First-principles data

compound; symmetry; functional; remark; net magnetization [Bohr magnetons per atom]
ordered SnTe₀.₂₅S₀.₇₅; No. 2; r²SCAN+rVV10; -; 0.00
trigonal K₂GeF₆; -; HSE06; -; 0.00
Cu₂MgSiSeS₃; No. 8; HSE06; -; 0.00
silver rhodium fluoride (Ag₆RhF₁₂); No. 148; r2SCAN; the magnetic order is undecided; 0.16
RbSO2F; P21/m; r²SCAN+rVV10; -; 0.00
Zn3Mo2O9; P21/m; r²SCAN+U; -; 0.00
strontium platinum oxide (SrPt₃O₆); No. 65; r2SCAN; -; 0.00
bismuth iron oxide (Bi₃FeO₇); No. 74; r2SCAN; -; 0.00